Calculated properties

crystal	space group	case	experimental value	functional	remark	result
InCd3	#221	+2.4% biaxial strain in the (001) plane, other dimensions held	-	HSE06	-	theoretical band gap 0.00 eV
Al4GaSbAs4	#44	-	-	r²SCAN	-	theoretical band gap 1.18 eV
Mo2TiSi3C6	#156	-	-	PET-OMat-S (machine-learned potential)	-	lowest optical phonon at the zone centre (negative if imaginary) 36.98 cm⁻¹
C4H4N6S2	C2/c	at 8 GPa	-	DSH	-	theoretical band gap 5.81 eV
VCrPt6	P4/mmm	-0.75% biaxial strain in the (001) plane	-	PBEsol+DMFT	-	largest lasting moment of a d shell in the paramagnet 3.879 μB; largest instantaneous moment of a d shell 4.041 μB
Zr3HfS3Se5	#8	-	-	r²SCAN+D3(BJ)	doubtful	electron effective mass 0.58 m_e
CB4Cl6O	#160	-	-	DD-RSH-CAM	-	theoretical smallest direct gap 7.795 eV
SnSeO5	C2/c	at 1.5 GPa	-	HSE06	-	theoretical band gap 3.74 eV
OsY6O12	#148	-	-	optPBE-vdW	-	magnetic moment 0.11 μB/atom
FeCrTa2	#131	-	-	PBEsol+DMFT	-	theoretical band gap 0.00 eV
FeRuBi2O6	#123	-	-	r²SCAN	-	volume 12.2 Å³/atom
VMgO3	#63	-	-	mTASK	-	magnetic moment 0.20 μB/atom
BaGeS2O8	#166	-	-	WC	-	theoretical band gap 3.80 eV
CsRbV2N4	F-43m	-	-	HSE06	-	theoretical smallest direct gap 1.293 eV
IrCo3Ge4	#12	-	-	SevenNet-0 (machine-learned potential)	-	volume 14.0 Å³/atom
Mo4ZrHfO16	#5	-1% biaxial strain in the (001) plane	-	vdW-DF2	-	electron effective mass 1.68 m_e
scandium arsenate (ScAsO4)	#14	-	-	PBEsol	-	theoretical band gap 1.92 eV
C6H8Tl2O4	#2	-	-	SevenNet-l3i5+D3(BJ) (machine-learned potential)	-	volume 10.8 Å³/atom
ordered ZnSe0.2Te0.8	#119	-	-	MACE-MPA-0 (machine-learned potential)	-	bulk modulus 47 GPa
Mg2CoAl	P63/mmc	on the lattice of Mg2PtAl	-	r²SCAN	-	elastic constant C33 77.09 GPa; elastic constant C44 37.71 GPa; Poisson's ratio (Hill average) 0.272; longitudinal speed of sound in a polycrystal 5.630 km/s; transverse speed of sound in a polycrystal 3.151 km/s; elastic Debye temperature 400.8 K
Al6InP6Sb	#160	on the lattice of GaAl6P6Sb	-	TASK	-	theoretical smallest direct gap 1.728 eV
1T-vanadium ditelluride	#164	+3% biaxial strain in the (0001) plane, other dimensions held	-	LDA+SOC	-	magnetic moment 0.27 μB/atom
ZnSnS2	#186	-	-	HSE06	doubtful: it includes the strain energy of another functional's geometry	formation energy -0.50 eV/atom
Ge2SiC2	#12	-	-	r²SCAN	-	mean distance from the Si site to its first shell of neighbours 1.971 Å
Ir2W	#12	-	-	r²SCAN	-	elastic Debye temperature 392.9 K
MgCaPF	#129	-	-	r²SCAN+rVV10	-	shear modulus (Hill average) 33.22 GPa; Young's modulus (Hill average) 84.84 GPa; elastic constant C11 139.7 GPa; elastic constant C12 21.41 GPa; elastic constant C13 39.68 GPa
AgHf	#129	-	-	r²SCAN	-	reflectance at 589 nm 55.13 %; refractive index at 589 nm 3.823; extinction coefficient at 589 nm 3.290; refractive index at 193 nm 1.778; extinction coefficient at 193 nm 1.788
InRhRuTi	#216	-	-	r²SCAN	-	volume 15.4 Å³/atom
Cu8RhCoPt4	#10	-	-	PBEsol	-	mean distance from the Rh site to its 12 nearest neighbours 2.604 Å
KAg3S2	R-3m	-	-	vdW-DF-C09	-	density of states within about 0.2 eV of the Fermi level 0.129 states/eV per atom
Cr2Re3	#123	-	-	HSE06	-	density of states within about 0.2 eV of the Fermi level 0.594 states/eV per atom
chalcopyrite cadmium tin arsenide	-	+1% uniaxial strain along [100]	unstrained CdSnAs2 (chalcopyrite, I-42d): a = 6.094, c = 11.918 Å (x-ray diffraction), density 5.72 g/cm³	r²SCAN	-	lattice constant c 11.98 Å; density 5.554 g/cm³; mean distance to the nearest neighbour 2.636 Å; shortest distance from Cd to its first shell of neighbours 2.663 Å; longest distance from Cd to its first shell of neighbours 2.663 Å; mean transverse strain -0.353 %